| crystal | space group | system | theory | remark | DOS within ~0.4 eV of E_F [states/eV per atom] |
|---|---|---|---|---|---|
| Cd3SeTe2 | C2 | neutral Se vacancy, 24-atom cell | r²SCAN | doubtful: the average over energy may be far from the value at the Fermi level itself, and can even change the other way | 0.003 |
| orthorhombic ditungsten carbide | - | - | GGA-PBEsol | - | 0.472 |
| Pa | Fm-3m | Hf substituting for Pa, 1 in 27 | r²SCAN | - | 1.679 |
| lanthanum cuprate | Cmce, #64 | N on the O site (6-fold site), N doping level: 6.25% | r2SCAN+SOC | - | 0.166 |